Boltzmann equation in the hybrid HSE06, with Nb's mass set to 180.9 run on zircon-type BNbO4, temperature: 300, mass of: Nb, mass: 180.9 finished: wave-like tunneling fraction of κL at 300 K from the HSE06 Boltzmann transport equation with one element's atomic mass altered = 1.04 %, four-phonon scattering fraction for heat-carrying phonons at 300 K (BTE, HSE06, one element's mass changed) = 2.5 %, Λ50% of κL accumulation (300 K, BTE, HSE06, one element's mass changed) = 145.9 nm, a-axis phonon thermal conductivity κph at T = 300 K from HSE06 Boltzmann transport with one element's mass artificially changed = 34.83 W/m-K, κL along b at 300 K (BTE, HSE06, one element's mass modified) = 34.83 W/m-K, HSE06 phonon thermal conductivity in the c direction at 300 K from the Boltzmann transport equation with the mass of one atomic species changed = 45.68 W/m-K
Boltzmann equation in the hybrid HSE06, with Al's mass set to 69.7 run on Al2GeN4Zn (space group Pmn21), temperature: 300, mass of: Al, mass: 69.7 finished: wave-like tunneling fraction of κL at 300 K from the HSE06 Boltzmann transport equation with one element's atomic mass altered = 0.23 %, four-phonon scattering fraction for heat-carrying phonons at 300 K (BTE, HSE06, one element's mass changed) = 3.1 %, Λ50% of κL accumulation (300 K, BTE, HSE06, one element's mass changed) = 516.3 nm, a-axis phonon thermal conductivity κph at T = 300 K from HSE06 Boltzmann transport with one element's mass artificially changed = 91.65 W/m-K, κL along b at 300 K (BTE, HSE06, one element's mass modified) = 92.23 W/m-K, HSE06 phonon thermal conductivity in the c direction at 300 K from the Boltzmann transport equation with the mass of one atomic species changed = 100.36 W/m-K
Boltzmann equation in the hybrid HSE06, with Lu's mass set to 114.8 run on LuCu3In2O6 (lutetium copper indium oxide) (space group C2/m), temperature: 300, grain: 50, mass of: Lu, mass: 114.8 finished: wave-like tunneling fraction of κL at 300 K from the HSE06 Boltzmann transport equation with one element's atomic mass altered = 1.00 %, four-phonon scattering fraction for heat-carrying phonons at 300 K (BTE, HSE06, one element's mass changed) = 12.0 %, Λ50% of κL accumulation (300 K, BTE, HSE06, one element's mass changed) = 247.7 nm, a-axis phonon thermal conductivity κph at T = 300 K from HSE06 Boltzmann transport with one element's mass artificially changed = 19.98 W/m-K, κL along b at 300 K (BTE, HSE06, one element's mass modified) = 19.12 W/m-K, HSE06 phonon thermal conductivity in the c direction at 300 K from the Boltzmann transport equation with the mass of one atomic species changed = 36.17 W/m-K
Boltzmann equation in the hybrid HSE06, with Zn's mass set to 20 run on cubic zinc telluride, temperature: 300, mass of: Zn, mass: 20.0 finished: wave-like tunneling fraction of κL at 300 K from the HSE06 Boltzmann transport equation with one element's atomic mass altered = 0.71 %, four-phonon scattering fraction for heat-carrying phonons at 300 K (BTE, HSE06, one element's mass changed) = 24.2 %, Λ50% of κL accumulation (300 K, BTE, HSE06, one element's mass changed) = 200.1 nm, a-axis phonon thermal conductivity κph at T = 300 K from HSE06 Boltzmann transport with one element's mass artificially changed = 32.74 W/m-K, κL along b at 300 K (BTE, HSE06, one element's mass modified) = 32.74 W/m-K, HSE06 phonon thermal conductivity in the c direction at 300 K from the Boltzmann transport equation with the mass of one atomic species changed = 32.74 W/m-K
Boltzmann equation in the hybrid HSE06, with Tl's mass set to 39 run on TlBaLaSi3O9 (space group P-1), temperature: 300, mass of: Tl, mass: 39.0 finished: wave-like tunneling fraction of κL at 300 K from the HSE06 Boltzmann transport equation with one element's atomic mass altered = 37.16 %, four-phonon scattering fraction for heat-carrying phonons at 300 K (BTE, HSE06, one element's mass changed) = 22.8 %, Λ50% of κL accumulation (300 K, BTE, HSE06, one element's mass changed) = 2.9 nm, a-axis phonon thermal conductivity κph at T = 300 K from HSE06 Boltzmann transport with one element's mass artificially changed = 0.90 W/m-K, κL along b at 300 K (BTE, HSE06, one element's mass modified) = 0.83 W/m-K, HSE06 phonon thermal conductivity in the c direction at 300 K from the Boltzmann transport equation with the mass of one atomic species changed = 0.94 W/m-K
Boltzmann equation in the hybrid HSE06, with Co's mass set to 27 run on delafossite CoCuO2, temperature: 300, grain: 20, mass of: Co, mass: 27.0 finished: wave-like tunneling fraction of κL at 300 K from the HSE06 Boltzmann transport equation with one element's atomic mass altered = 0.09 %, four-phonon scattering fraction for heat-carrying phonons at 300 K (BTE, HSE06, one element's mass changed) = 10.6 %, Λ50% of κL accumulation (300 K, BTE, HSE06, one element's mass changed) = 134.6 nm, a-axis phonon thermal conductivity κph at T = 300 K from HSE06 Boltzmann transport with one element's mass artificially changed = 138.25 W/m-K, κL along b at 300 K (BTE, HSE06, one element's mass modified) = 138.25 W/m-K, HSE06 phonon thermal conductivity in the c direction at 300 K from the Boltzmann transport equation with the mass of one atomic species changed = 109.94 W/m-K
Boltzmann equation in the hybrid HSE06, with Be's mass set to 24.3 run on BeCoAlO4 (beryllium cobalt aluminum oxide) (space group P4122), temperature: 300, mass of: Be, mass: 24.3 finished: wave-like tunneling fraction of κL at 300 K from the HSE06 Boltzmann transport equation with one element's atomic mass altered = 1.98 %, four-phonon scattering fraction for heat-carrying phonons at 300 K (BTE, HSE06, one element's mass changed) = 1.7 %, Λ50% of κL accumulation (300 K, BTE, HSE06, one element's mass changed) = 87.9 nm, a-axis phonon thermal conductivity κph at T = 300 K from HSE06 Boltzmann transport with one element's mass artificially changed = 35.74 W/m-K, κL along b at 300 K (BTE, HSE06, one element's mass modified) = 35.74 W/m-K, HSE06 phonon thermal conductivity in the c direction at 300 K from the Boltzmann transport equation with the mass of one atomic species changed = 38.50 W/m-K
Boltzmann equation in the hybrid HSE06, with O's mass set to 8 run on cubic barium tin oxide, temperature: 300, mass of: O, mass: 8.0 finished: wave-like tunneling fraction of κL at 300 K from the HSE06 Boltzmann transport equation with one element's atomic mass altered = 3.90 %, four-phonon scattering fraction for heat-carrying phonons at 300 K (BTE, HSE06, one element's mass changed) = 12.6 %, Λ50% of κL accumulation (300 K, BTE, HSE06, one element's mass changed) = 14.5 nm, a-axis phonon thermal conductivity κph at T = 300 K from HSE06 Boltzmann transport with one element's mass artificially changed = 10.24 W/m-K, κL along b at 300 K (BTE, HSE06, one element's mass modified) = 10.24 W/m-K, HSE06 phonon thermal conductivity in the c direction at 300 K from the Boltzmann transport equation with the mass of one atomic species changed = 10.24 W/m-K
Boltzmann equation in the hybrid HSE06, with Na's mass set to 204 run on NaAuS (sodium gold sulfide) (space group C2/m), temperature: 300, mass of: Na, mass: 204.0 (remark: relaxed again to an a axis 9% longer than its try's) finished: wave-like tunneling fraction of κL at 300 K from the HSE06 Boltzmann transport equation with one element's atomic mass altered = 16.00 %, four-phonon scattering fraction for heat-carrying phonons at 300 K (BTE, HSE06, one element's mass changed) = 21.0 %, Λ50% of κL accumulation (300 K, BTE, HSE06, one element's mass changed) = 12.7 nm, a-axis phonon thermal conductivity κph at T = 300 K from HSE06 Boltzmann transport with one element's mass artificially changed = 0.50 W/m-K, κL along b at 300 K (BTE, HSE06, one element's mass modified) = 0.55 W/m-K, HSE06 phonon thermal conductivity in the c direction at 300 K from the Boltzmann transport equation with the mass of one atomic species changed = 0.85 W/m-K
Boltzmann equation in the hybrid HSE06, with Rb's mass set to 223 run on O9Rb2Si4 (space group P-1), temperature: 300, mass of: Rb, mass: 223.0 finished: wave-like tunneling fraction of κL at 300 K from the HSE06 Boltzmann transport equation with one element's atomic mass altered = 31.19 %, four-phonon scattering fraction for heat-carrying phonons at 300 K (BTE, HSE06, one element's mass changed) = 24.7 %, Λ50% of κL accumulation (300 K, BTE, HSE06, one element's mass changed) = 2.0 nm, a-axis phonon thermal conductivity κph at T = 300 K from HSE06 Boltzmann transport with one element's mass artificially changed = 2.14 W/m-K, κL along b at 300 K (BTE, HSE06, one element's mass modified) = 0.63 W/m-K, HSE06 phonon thermal conductivity in the c direction at 300 K from the Boltzmann transport equation with the mass of one atomic species changed = 0.92 W/m-K
Boltzmann equation in the hybrid HSE06, with Co's mass set to 27 run on B2CoO6Sc (space group R-3), temperature: 300, mass of: Co, mass: 27.0 finished: wave-like tunneling fraction of κL at 300 K from the HSE06 Boltzmann transport equation with one element's atomic mass altered = 1.21 %, four-phonon scattering fraction for heat-carrying phonons at 300 K (BTE, HSE06, one element's mass changed) = 2.9 %, Λ50% of κL accumulation (300 K, BTE, HSE06, one element's mass changed) = 52.7 nm, a-axis phonon thermal conductivity κph at T = 300 K from HSE06 Boltzmann transport with one element's mass artificially changed = 29.54 W/m-K, κL along b at 300 K (BTE, HSE06, one element's mass modified) = 29.54 W/m-K, HSE06 phonon thermal conductivity in the c direction at 300 K from the Boltzmann transport equation with the mass of one atomic species changed = 22.56 W/m-K
Boltzmann equation in the hybrid HSE06, with Ge's mass set to 28.1 run on MgGeN2 (space group I-42d), temperature: 300, mass of: Ge, mass: 28.1 finished: wave-like tunneling fraction of κL at 300 K from the HSE06 Boltzmann transport equation with one element's atomic mass altered = 0.54 %, four-phonon scattering fraction for heat-carrying phonons at 300 K (BTE, HSE06, one element's mass changed) = 2.2 %, Λ50% of κL accumulation (300 K, BTE, HSE06, one element's mass changed) = 141.2 nm, a-axis phonon thermal conductivity κph at T = 300 K from HSE06 Boltzmann transport with one element's mass artificially changed = 84.09 W/m-K, κL along b at 300 K (BTE, HSE06, one element's mass modified) = 84.09 W/m-K, HSE06 phonon thermal conductivity in the c direction at 300 K from the Boltzmann transport equation with the mass of one atomic species changed = 86.83 W/m-K
Boltzmann equation in the hybrid HSE06, with Rh's mass set to 192.2 run on CdRh2Se4 (cadmium rhodium selenide) (space group Fd-3m), temperature: 300, grain: 50, mass of: Rh, mass: 192.2 finished: wave-like tunneling fraction of κL at 300 K from the HSE06 Boltzmann transport equation with one element's atomic mass altered = 1.21 %, four-phonon scattering fraction for heat-carrying phonons at 300 K (BTE, HSE06, one element's mass changed) = 6.2 %, Λ50% of κL accumulation (300 K, BTE, HSE06, one element's mass changed) = 187.4 nm, a-axis phonon thermal conductivity κph at T = 300 K from HSE06 Boltzmann transport with one element's mass artificially changed = 14.95 W/m-K, κL along b at 300 K (BTE, HSE06, one element's mass modified) = 14.95 W/m-K, HSE06 phonon thermal conductivity in the c direction at 300 K from the Boltzmann transport equation with the mass of one atomic species changed = 14.95 W/m-K
Boltzmann equation in the hybrid HSE06, with O's mass set to 4 run on pyrite-type SnO2 (space group Pa-3), temperature: 300, mass of: O, mass: 4.0 finished: wave-like tunneling fraction of κL at 300 K from the HSE06 Boltzmann transport equation with one element's atomic mass altered = 0.70 %, four-phonon scattering fraction for heat-carrying phonons at 300 K (BTE, HSE06, one element's mass changed) = 1.9 %, Λ50% of κL accumulation (300 K, BTE, HSE06, one element's mass changed) = 74.6 nm, a-axis phonon thermal conductivity κph at T = 300 K from HSE06 Boltzmann transport with one element's mass artificially changed = 39.14 W/m-K, κL along b at 300 K (BTE, HSE06, one element's mass modified) = 39.14 W/m-K, HSE06 phonon thermal conductivity in the c direction at 300 K from the Boltzmann transport equation with the mass of one atomic species changed = 39.14 W/m-K
Boltzmann equation in the hybrid HSE06, with Pt's mass set to 47.9 run on Pt2TiO6 (platinum titanium oxide) (space group P21212), temperature: 300, mass of: Pt, mass: 47.9 finished: wave-like tunneling fraction of κL at 300 K from the HSE06 Boltzmann transport equation with one element's atomic mass altered = 9.37 %, four-phonon scattering fraction for heat-carrying phonons at 300 K (BTE, HSE06, one element's mass changed) = 12.8 %, Λ50% of κL accumulation (300 K, BTE, HSE06, one element's mass changed) = 37.6 nm, a-axis phonon thermal conductivity κph at T = 300 K from HSE06 Boltzmann transport with one element's mass artificially changed = 7.83 W/m-K, κL along b at 300 K (BTE, HSE06, one element's mass modified) = 9.03 W/m-K, HSE06 phonon thermal conductivity in the c direction at 300 K from the Boltzmann transport equation with the mass of one atomic species changed = 7.42 W/m-K
Boltzmann equation in the hybrid HSE06, with O's mass set to 64 run on delafossite copper indium oxide (space group R-3m), temperature: 300, mass of: O, mass: 64.0 finished: wave-like tunneling fraction of κL at 300 K from the HSE06 Boltzmann transport equation with one element's atomic mass altered = 1.00 %, four-phonon scattering fraction for heat-carrying phonons at 300 K (BTE, HSE06, one element's mass changed) = 7.0 %, Λ50% of κL accumulation (300 K, BTE, HSE06, one element's mass changed) = 46.7 nm, a-axis phonon thermal conductivity κph at T = 300 K from HSE06 Boltzmann transport with one element's mass artificially changed = 14.20 W/m-K, κL along b at 300 K (BTE, HSE06, one element's mass modified) = 14.20 W/m-K, HSE06 phonon thermal conductivity in the c direction at 300 K from the Boltzmann transport equation with the mass of one atomic species changed = 22.12 W/m-K